Computed values

With MACE-MPA-0 (machine-learned potential), we obtain for the V-Ni-Zn compound VNi2Zn (space group #123) a bulk elastic modulus of 165 GPa.
Calculations on the Nb-Ni-Sn compound NbNi6Sn (space group #123) with PBEsol yield a bulk elastic modulus of 208 GPa.